Computed values

PBEsol run on rhombohedral ZrHf2C2 (R-3m) finished: lattice constant a = 3.282 Å, lattice constant c = 23.82 Å, density = 10.59 g/cm³, mean distance to the nearest neighbour = 2.251 Å
r2SCAN run on trigonal ordered Ba0.5Sr0.5SO4 (P-3m1) finished: lattice constant a = 5.411 Å, lattice constant c = 8.032 Å, density = 3.401 g/cm³, mean distance to the nearest neighbour = 1.674 Å, mean distance from S to its 4 nearest neighbours = 1.480 Å